| crystal | system | functional | remark | number of free carriers per dopant in the host's bands |
|---|---|---|---|---|
| Si (Fd-3m) with Ti on 0.781% of the Si sites (3.9×10²⁰ cm⁻³) | periodic array of neutral dopants, at the undoped r2SCAN lattice, no spin-orbit coupling | TASK on r²SCAN geometries | not checked against measurements | 0.00 |
| cubic BN (F-43m) doped with Ge on 3.12% of the N sites (2.7×10²¹ cm⁻³) | periodic array of neutral dopants, at the undoped r2SCAN lattice, site symmetry 3m, no spin-orbit coupling | r²SCAN | not checked against measurements; another form is close in energy, and other methods may prefer it; one dopant per cell can't show mixed charge states | 0.00 |
| cubic BN (F-43m) doped with Si on 3.12% of the N sites (2.7×10²¹ cm⁻³) | periodic array of neutral dopants, at the undoped r2SCAN lattice, site symmetry 3m, no spin-orbit coupling | HSE06 on r²SCAN geometries | not checked against measurements; another form is close in energy, and other methods may prefer it; one dopant per cell can't show mixed charge states | 0.00 |